Simulation summary

rhombohedral Ti4Ru [R-3m, #166], (11-20) facet, 8.8 Å thin film / vdW-DF-cx / density of states within about 0.2 eV of the Fermi level 1.323 states/eV per atom
orthorhombic CrRh2 [Cmcm, #63], (001) facet, 10.5 Å thin film / r²SCAN-L / work function 4.90 eV
orthorhombic Ti4GaN2 [Cmcm, #63], cadmium replacing gallium, 1 out of 6 / optB88-vdW / density of states within about 0.4 eV of the Fermi level 0.482 states/eV per atom
LaPd4Se2 [P42/mnm], S substituting for Se, 1 in 8 / hybrid DFT (HSE06) / density of states within about 0.4 eV of the Fermi level 0.356 states/eV per atom
ZrCoCu2 [I4/mmm] / DFT (PBEsol) / elastic Debye temperature 343.8 K
TiAu4 [C2/m], Ni substituting for Ti, 1 in 6 / DFT (r2SCAN) / lattice constant a 9.191 Å / lattice constant b 3.982 Å / lattice constant c 6.504 Å / mean distance from the doped site to its 12 nearest neighbours 2.847 Å / change in volume per atom -0.797 %
tetragonal LaTa2Si2C [P4/mmm, #123] / hybrid DFT (HSE06) / density of states within about 0.4 eV of the Fermi level 0.402 states/eV per atom
monoclinic FeMn2S4 [Cm, #8], neutral iron antisite on the manganese site (4-fold site), 28-atom simulation cell / PBEsol+DMFT / largest lasting moment of a d shell in the paramagnet 3.918 μB / largest instantaneous moment of a d shell 4.040 μB
tetragonal FeGa3 [P42/mnm, #136], manganese replacing iron, 1 out of 8 / AM05 / net spin moment of the cell 1 μB / largest spin moment on one atom 0.746 μB
hexagonal Sr2PdCuAs2 [P-6m2, #187], (11-20) facet, 4.2 Å thin film / hybrid DFT (HSE06) / work function 3.71 eV
PdSe [P42/m] / r²SCAN+SOC / density of states within about 0.4 eV of the Fermi level 0.347 states/eV per atom
orthorhombic YSc2InN4 [Imma, #74], lead replacing indium, 1 out of 4 / DFT (r2SCAN) / lattice constant a 6.604 Å / lattice constant b 6.626 Å / lattice constant c 9.352 Å / mean distance from the doped site to its 6 nearest neighbours 2.466 Å / change in volume per atom 1.669 %
SrPt2As2 [P21/c], (010) surface, 8.9 Å film / DFT (r2SCAN) / mean distance to the nearest neighbour 2.613 Å / distance between the film's outermost nuclei 7.111 Å / shortest distance between two atoms 2.449 Å
PbTe2 [Pa-3], (001) surface, 7.6 Å film / hybrid DFT (HSE06) / computed band gap 1.42 eV
orthorhombic Fe2CoPt3 [Cmmm, #65], (010) facet, 11.4 Å thin film / DFT (PBEsol) / density of states within about 0.2 eV of the Fermi level 0.944 states/eV per atom / spin polarisation near the Fermi level -55.47 % / largest spin moment on one atom 3.122 μB
spinel Mg2SiO4, beryllium replacing silicon, 1 out of 4 / r²SCAN+rVV10 / substitution energy 7.19 eV